DFT results

r2SCAN run on gallium at the coincidence-lattice interface of copper (111) with the nitrogen-terminated (111) face of TiN, one solute atom per 0.66 nm², matched at 4:3 surface cells, rotated by 30°, TiN strained by -2.4% and -2.4% (remark: this method missed its lab check; an idealized interface, with no sites tried inside the TiN) finished: Rice-Wang ΔW_sep per solute, solute retained on the cleaved Cu surface (< 0 embrittling) = -0.50 eV, change in work of separation per area for cleavage that leaves the solute on copper = -0.12 J m-2
RPBE+D4 run on Mn solute at the Mo(110)∥BLG coincidence-lattice interface, one solute atom per 1.12 nm², matched at 16:22 surface cells, rotated by 6.2°, graphene strained by -0.1% and -2.6% (remark: the same calculation in r2SCAN missed its lab check; an idealized interface, with no sites tried inside the graphene; its dispersion energy is unsure; its electronic state is unsure) finished: Rice-Wang ΔW_sep per solute, solute retained on the cleaved Mo surface (< 0 embrittling) = -0.14 eV
RPBE run on Ta at the coincidence interface of Rh(111) with β-Si3N4(0001), one solute atom per 1.56 nm², matched at 25:3 surface cells, rotated by 30°, Si3N4 strained by 2% and 2% (remark: the same calculation in r2SCAN missed its lab check; an idealized interface, with no sites tried inside the Si3N4; the fracture surfaces are metastable) finished: Rice-Wang ΔW_sep per solute, solute retained on the cleaved Rh surface (< 0 embrittling) = 0.13 eV
r2SCAN run on Na at the coincidence-site-lattice interface Cu(111)/bcc Ta(110), one solute atom per 0.78 nm², matched at 14:10 surface cells, rotated by 10.2°, Ta strained by 3.1% and -2.7% (remark: this method missed its lab check; an idealized interface, with no sites tried inside the Ta; the conductor would break within itself first) finished: Rice-Wang ΔW_sep per solute, solute retained on the cleaved Cu surface (< 0 embrittling) = -2.38 eV, change in work of separation per area for cleavage that leaves the solute on copper = -0.49 J m-2
r2SCAN run on Mn substituting for Si at the coincidence interface of tetragonal WSi2(110) with Si-terminated 3C-SiC(111), one solute atom per 0.71 nm², matched at 4:9 surface cells, rotated by 0.2°, SiC strained by -1.7% and -2.5% (remark: this method missed its lab check; an idealized interface, with no sites tried inside the SiC; may not be fully relaxed; includes a transfer of charge that parted faces wouldn't have) finished: change in Griffith work of interfacial separation per solute atom (Rice-Wang, negative if embrittling), solute on the SiC fracture surface = 0.93 eV, ΔW_sep (solute on the SiC fracture surface) = 0.21 J m-2
PBEsol run on Zn at the Σ13 symmetric tilt grain boundary of fcc Cu with boundary plane (510) and tilt axis [001], one solute atom per 0.98 nm² (remark: only its sign in r2SCAN was checked against measurements) finished: Rice-Wang change in work of separation per solute atom, solute at its most stable site on either fracture surface (negative if embrittling) = -0.13 eV
PBEsol run on manganese at the coincidence-lattice interface of rhodium (111) with the nitrogen-terminated (111) face of TiN, one solute atom per 1.00 nm², matched at 16:13 surface cells, rotated by 13.9°, TiN strained by -0.4% and -0.4% (remark: the same calculation in r2SCAN missed its lab check; an idealized interface, with no sites tried inside the TiN) finished: Rice-Wang ΔW_sep per solute, solute retained on the cleaved Rh surface (< 0 embrittling) = 0.53 eV
r2SCAN run on Y at the Σ7 (321)[-111] symmetric tilt grain boundary in bcc Mo, one solute atom per 0.93 nm² (remark: only its sign was checked against measurements) finished: Rice-Wang ΔW_sep per solute, no solute migration to a better surface site after cleavage (< 0 embrittling) = -0.81 eV, ΔW_sep per unit area, no solute redistribution after cleavage = -0.14 J m-2
r2SCAN run on Zr at the Σ13 (31-40)[0001] STGB in hcp Ru, one solute atom per 0.83 nm² (remark: only its sign was checked against measurements; the host has moments that may be an artifact) finished: Rice-Wang change in work of separation per solute atom, solute at its most stable site on either fracture surface (negative if embrittling) = -0.09 eV, change in work of separation per unit area (solute at its most stable site on either fracture surface) = -0.02 J m-2
PBEsol run on P substituting for Si at the coincidence interface of tetragonal WSi2(110) with Ta-terminated WC-type TaN(0001), one solute atom per 0.71 nm², matched at 4:9 surface cells, rotated by 0.2°, TaN strained by 3.1% and 2.3% (remark: the same calculation in r2SCAN missed its lab check; an idealized interface, with no sites tried inside the TaN; the conductor would break within itself first) finished: change in Griffith work of interfacial separation per solute atom (Rice-Wang, negative if embrittling), solute on the WSi2 fracture surface = -0.01 eV
r2SCAN run on Cu substituting for Al at the coincidence interface of RuAl(110) with Ti(0001), one solute atom per 1.26 nm², matched at 10:18 surface cells, rotated by 5.3°, Ti strained by -2.2% and -4.2% (remark: this method missed its lab check; an idealized interface, with no sites tried inside the Ti; a lower structure may exist; a lower, rearranged form isn't counted; the conductor would break within itself first) finished: change in Griffith work of interfacial separation per solute atom (Rice-Wang, negative if embrittling), solute on the RuAl fracture surface = 0.31 eV, ΔW_sep (solute on the RuAl fracture surface) = 0.04 J m-2
RPBE run on Co substituting for Si at the (114)[1-10] symmetric tilt grain boundary in C11b MoSi2, one solute atom per 0.81 nm² (remark: not checked against measurements; the fracture surfaces are metastable) finished: Rice-Wang ΔW_sep per solute, no solute migration to a better surface site after cleavage (< 0 embrittling) = 1.85 eV
r2SCAN+rVV10 run on Ag substituting for Cu at the coincidence interface of Al-terminated θ-CuAl2(001) with two sheets of graphene, one solute atom per 1.08 nm², matched at 3:20 surface cells, rotated by 15°, graphene strained by 3.5% and -0.4% (remark: the same calculation in r2SCAN missed its lab check; an idealized interface, with no sites tried inside the graphene) finished: change in Griffith work of interfacial separation per solute atom (Rice-Wang, negative if embrittling), solute on the CuAl2 fracture surface = 0.04 eV, ΔW_sep (solute on the CuAl2 fracture surface) = 0.01 J m-2
PBEsol run on Ru in the symmetric tilt Σ3(111)/[1-10] GB of fcc Ir, one solute atom per 0.77 nm² (remark: only its sign in r2SCAN was checked against measurements) finished: Rice-Wang ΔW_sep per solute, no solute migration to a better surface site after cleavage (< 0 embrittling) = 0.33 eV
r2SCAN run on W at the coincidence-lattice interface between Ir(111) and Si-terminated 3C-SiC(111), one solute atom per 0.77 nm², matched at 4:3 surface cells, rotated by 30°, SiC strained by 1.9% and 1.9% (remark: this method missed its lab check; an idealized interface, with no sites tried inside the SiC; the conductor would break within itself first; includes a transfer of charge that parted faces wouldn't have) finished: change in Griffith work of interfacial separation per solute atom (Rice-Wang, negative if embrittling), solute on the SiC fracture surface = 3.78 eV, ΔW_sep (solute on the SiC fracture surface) = 0.79 J m-2
RPBE run on W occupying Ru sites at the coincidence-lattice interface of RuAl(110) against Ti-terminated TiN(111), one solute atom per 1.64 nm², matched at 13:21 surface cells, rotated by 11.3°, TiN strained by 1.7% and -1.2% (remark: the same calculation in r2SCAN missed its lab check; an idealized interface, with no sites tried inside the TiN; the conductor would break within itself first) finished: change in Griffith work of interfacial separation per solute atom (Rice-Wang, negative if embrittling), solute on the RuAl fracture surface = -0.95 eV
RPBE run on θ-CuAl2 with Ni substituted on Al sites at the (112)[1-10] symmetric tilt grain boundary, one solute atom per 0.83 nm² (remark: not checked against measurements; the fracture surfaces are metastable) finished: Rice-Wang ΔW_sep per solute, no solute migration to a better surface site after cleavage (< 0 embrittling) = 0.35 eV
PBEsol run on Ru-for-Si substitution at the CSL interface of tetragonal MoSi2(110) and WC-type TaN(0001) (Ta-terminated), one solute atom per 0.71 nm², matched at 4:9 surface cells, rotated by 0.1°, TaN strained by 2.8% and 2.5% (remark: the same calculation in r2SCAN missed its lab check; an idealized interface, with no sites tried inside the TaN; the conductor would break within itself first) finished: change in Griffith work of interfacial separation per solute atom (Rice-Wang, negative if embrittling), solute on the TaN fracture surface = 0.77 eV
RPBE run on Zr at the coincidence interface of Cu(111) with Al-terminated α-Al2O3(0001), one solute atom per 0.72 nm², matched at 13:4 surface cells, rotated by 13.9°, Al2O3 strained by -4.2% and -4.2% (remark: the same calculation in r2SCAN missed its lab check; an idealized interface, with no sites tried inside the Al2O3; the cell's two interfaces act on each other across the thin layer; the fracture surfaces are metastable) finished: Rice-Wang ΔW_sep per solute, solute retained on the cleaved Cu surface (< 0 embrittling) = 1.23 eV
RPBE run on lanthanum at the coincidence-lattice interface of copper (111) with the (0001) face of β-phase Si3N4, one solute atom per 0.50 nm², matched at 9:1 surface cells, rotated by 0°, Si3N4 strained by -0.3% and -0.3% (remark: the same calculation in r2SCAN missed its lab check; an idealized interface, with no sites tried inside the Si3N4; the conductor would break within itself first; the fracture surfaces are metastable; includes a transfer of charge that parted faces wouldn't have) finished: change in Griffith work of interfacial separation per solute atom (Rice-Wang, negative if embrittling), solute on the Si3N4 fracture surface = -1.27 eV
r2SCAN run on Cr at the Ru(0001)/Si-terminated 3C-SiC(111) coincidence interface, one solute atom per 0.76 nm², matched at 4:3 surface cells, rotated by 30°, SiC strained by 1.4% and 1.4% (remark: this method missed its lab check; an idealized interface, with no sites tried inside the SiC) finished: Rice-Wang ΔW_sep per solute, solute retained on the cleaved Ru surface (< 0 embrittling) = 0.07 eV, change in work of separation per area for cleavage that leaves the solute on ruthenium = 0.01 J m-2
RPBE run on germanium at the coincidence-lattice interface of copper (111) with the nitrogen-terminated (0001) face of WC-type TaN, one solute atom per 0.66 nm², matched at 4:3 surface cells, rotated by 30°, TaN strained by -0.6% and -0.6% (remark: the same calculation in r2SCAN missed its lab check; an idealized interface, with no sites tried inside the TaN; the fracture surfaces are metastable) finished: change in Griffith work of interfacial separation per solute atom (Rice-Wang, negative if embrittling), solute on the TaN fracture surface = -0.76 eV
PBEsol run on B substituting for Si at the coincidence interface of Si-terminated NiSi2(111) with N-terminated TiN(111), one solute atom per 0.88 nm², matched at 7:12 surface cells, rotated by 10.9°, TiN strained by -2.8% and -2.8% (remark: the same calculation in r2SCAN missed its lab check; an idealized interface, with no sites tried inside the TiN; the conductor would break within itself first; the fracture surfaces are metastable) finished: change in Griffith work of interfacial separation per solute atom (Rice-Wang, negative if embrittling), solute on the NiSi2 fracture surface = -0.31 eV
RPBE run on interfacial N in the Cu(111)/SiO2(0001) coincidence interface (crystalline SiO2, α-quartz structure, O-terminated), one solute atom per 0.66 nm², matched at 4:1 surface cells, rotated by 0°, SiO2 strained by 2.8% and 2.8% (remark: the same calculation in r2SCAN missed its lab check; an idealized interface, with no sites tried inside the SiO2; the fracture surfaces are metastable; the conductor would break within itself first; the bare oxygen-rich face may have a lower form) finished: Rice-Wang ΔW_sep per solute, solute retained on the cleaved Cu surface (< 0 embrittling) = -0.89 eV